DFT results

PbS (Cmcm), at 4 GPa / r2SCAN+rVV10 (remark: doubtful) / extinction coefficient at 589 nm 0.776
trigonal VSn2Se4Te2 (P3m1, No. 156) / LAK / calculated bandgap 0.00 eV
cubic Ni7Sb (nickel antimonide) (Fm-3m, No. 225) / PET-OMat-S (machine-learned potential) / formation enthalpy -0.03 eV/atom
Au2SnBi (P-6m2) / DFT (LDA) / Fermi velocity averaged over the Fermi surface 8.412 10⁵ m/s
Ir2PbB2 (I4/mmm), on the lattice of Ir2GaB2 / DFT (LDA) / average DOS within approximately ±0.2 eV of the Fermi level 0.368 states/eV per atom
orthorhombic C2N2 (Pbca, No. 61), -1% biaxial strain parallel to (001) / HSE06+D3 / maximum first-shell N–neighbour separation r_max 1.153 Å
NaLiPb2Cl6 (R3) / MACE-MPA-0 (machine-learned potential) / G_VRH 7.43 GPa / Young's modulus (Voigt–Reuss–Hill average) 19.54 GPa / single-crystal elastic constant C11 28.51 GPa / single-crystal elastic constant C12 16.16 GPa / single-crystal elastic constant C13 12.04 GPa / single-crystal elastic constant C33 23.36 GPa
orthorhombic Ir-Li-Al compound Ir6LiAl5 (Cmmm, No. 65), +0.5% [001] uniaxial strain / PET-OMat-S (machine-learned potential) / average volume per atom 13.5 Å3/atom